DFT results

| compound | space group | case | method | remark | result | experiment |
|---|---|---|---|---|---|---|
| MoSeTe | Pm | sheet, 1 layer | DFT-LDA | - | density of electronic states g(E) within roughly 0.2 eV on either side of the Fermi level 0.305 states/eV per atom | - |
| SrGaAl | - | (11-20) film, about 11 Å thick, with In for the outermost Al | AM05 | - | density of electronic states g(E) within roughly 0.2 eV on either side of the Fermi level 0.806 states/eV per atom | - |
| B1 HfN | - | (001) surface plane, d_slab = 13.5 Å | DFT-LDA | - | density of electronic states g(E) within roughly 0.2 eV on either side of the Fermi level 0.276 states/eV per atom | - |
| Fe | Fd-3m, No. 227 | - | GGA-PBE | - | density of electronic states g(E) within roughly 0.2 eV on either side of the Fermi level 0.969 states/eV per atom; spin polarisation near the Fermi level -35.90 %; maximum atom-resolved spin moment 2.917 Bohr magnetons | Fe (γ (fcc)): ordered moment = 0.7 μB (for Fe, precipitates in fcc copper, 1.5-4.6 K, neutron diffraction) |
| NiCu3 | C2/m, No. 12 | (010) surface plane, d_slab = 7.5 Å | DFT-LDA | doubtful | density of electronic states g(E) within roughly 0.2 eV on either side of the Fermi level 0.447 states/eV per atom | - |
| LaIrNiAs2 | P4/nmm, No. 129 | (100) surface plane, d_slab = 8.7 Å | GGA-PBEsol | - | density of electronic states g(E) within roughly 0.2 eV on either side of the Fermi level 0.647 states/eV per atom | - |
| Si3CGe2 | P3m1, No. 156 | (11-20) surface plane, d_slab = 5.4 Å | DFT-LDA | - | density of electronic states g(E) within roughly 0.2 eV on either side of the Fermi level 0.406 states/eV per atom | - |
| MgCuAs | P4/nmm | (001) surface, 6.3 Å film | GGA-PBE | doubtful | density of electronic states g(E) within roughly 0.2 eV on either side of the Fermi level 0.064 states/eV per atom | - |